Formula	Symmetry	System	Method	Remark	Result
polar orthorhombic HfO2	Pca21, no. 29	W_Hf center	r2SCAN with HSE06 band edges	spin-orbit coupling matters here, and is left out; less sure for a partly filled d or f shell; the host's gap may be too narrow	E(4-/3-) - E_VBM 5.29 eV; E_CBM - E(4-/3-) 0.79 eV
clean NiSi(010) (Pnma setting, b the shortest axis)	-	Cl atom (in Cl2HSi; bonded to Si) of reacted SiHCl3 (split into Cl2HSi (on Ni and Si) and Cl (on Si)), coverage 0.89 per nm²	PBEsol ΔSCF on r2SCAN+rVV10 geometries	not checked against measurements; the thin slab distorts; the surface is metastable, as it has a lower form; other products may be lower	ΔBE(Cl 2p3/2) vs. Cl bonded to Si in SiHCl3(g) (adsorbate-free surface work function Φ added) -2.38 eV
one Al atom on free-standing monolayer 1H-NbS2 with one S vacancy in the upper face	-	where it lands from above	rev-vdW-DF2	the same calculation in r2SCAN+rVV10 missed its lab check	height above the mid-plane of the sheet 1.98 Å
[La(C2H4NO2)(H2O)8]2+ in water	-	tricapped trigonal prismatic, singlet, ligand bound by 1 carboxyl O; ligand, in any protonation state: glycinate	ωB97M-V/SMD//B3LYP-D4 with no outer waters	-	La–ligand Wiberg bond order (carboxyl O donor) 0.26; smallest La–O(water) Wiberg bond index (WBI) 0.22; maximum lanthanum–water bond order (Wiberg) 0.29
nitrogen interstitial at the Σ75 asymmetric grain boundary (3 -4 0)/(2 -11 10) in face-centered cubic copper, misorientation angle 52.2°	-	site ranked 30 of 90 from the most stable by a learned potential, 1.04 solute atoms per nm²	DFT (r2SCAN)	-	shortest N–Cu interatomic distance 1.94 Å; Bader charge of the N solute -1.17 e; atomic volume of the N solute (Voronoi) 8.6 Å^3
a 4-atom Ru cluster on a free monolayer of MoS2, with one top S in 16 missing	-	lowest form found, unreacted with the surface	DFT-PBEsol	the same calculation in r2SCAN+rVV10 missed its lab check; rests on an intact structure that is metastable against reacting with the surface	energy per atom relative to the bulk metal 2.32 eV; binding energy per atom relative to free atoms (positive = bound) 5.45 eV
F impurity at the Σ7 (321)[-111] symmetric tilt grain boundary of face-centered cubic Ir	-	one solute atom per 0.83 nm²	DFT-PBEsol	only its sign in r2SCAN was checked against measurements	Δ(2γ_int) per solute atom in the Rice-Wang model, solute in the as-cleaved position (negative = embrittling) -2.64 eV
reaction Ni(dmap)* → Ni(CH3N(CH3)CH2C(CH3)O)* + H* on Si-terminated NiSi2(111)	-	dmap: 1-dimethylamino-2-propoxide	optB88-vdW//rev-vdW-DF2	this method puts whole depositions too far uphill	ΔE_rxn (species adsorbed separately) 0.63 eV
Ge-alloyed SrTiO3 perovskite with 1 Ge on the Ti sublattice per 8 formula units	-	stress-free, space group R-3, pseudocubic axes a ≤ b ≤ c, single domain at 0 K and fixed strain	r2SCAN+rVV10 with PBEsol's Born charges and ε∞	this method missed its lab check; a very soft mode makes the permittivity uncertain along one axis; functionals disagree over twofold along one direction; functionals disagree on whether it's polar; its symmetry isn't settled; omits the quantum motion that keeps real SrTiO3 non-polar	minimum eigenvalue of the total (electronic + ionic) dielectric tensor 482; principal static dielectric constant ε_2 (ε_1 ≤ ε_2 ≤ ε_3) 482; largest principal static dielectric constant 540
bimolecular oxidative-addition reaction between Pt(CH2CHCH2)2(g) and H2(g) producing PtH2(CH2CHCH2)2(g)	-	-	ωB97X-D3(BJ)	-	internuclear distance R(H–H) of the broken bond in the product structure 2.06 Å; bond order (Mayer) of the cleaved hydrogen–hydrogen bond in the reaction product 0.06; r(Pt–H) for the bond formed in the product 1.57 Å; Pt-H Mayer BO (bond formed, product) 0.84; Hirshfeld partial charge on Pt in the reaction product 0.36 e
amorphous mixed oxide of indium, gallium and zinc in the atomic proportions 3:1:1	-	Zn atom (bonded to 4 O at 1.95 to 2.15 Å), defect-free, quenched sample 4	LAK on r2SCAN geometries	such values missed their lab check; a learned potential made the glass	nuclear quadrupole coupling constant C_Q of ⁶⁷Zn 27.3 MHz
gas-phase ion-pair dissociation e⁻ + IrClBr3 → IrBr3⁺ + Cl⁻ + e⁻	-	-	CCSD(T)//ωB97X-D3(BJ)	not checked against measurements; a ground state's spin is unsure	reaction threshold energy from thermochemistry at 0 K 7.82 eV